{"formula": "W₃GaAl₃Ge₂", "sg": "C2", "xc": "optPBE-vdW", "remark": "doubtful: it includes the strain energy of another functional's geometry", "formation energy [eV per atom]": -0.03}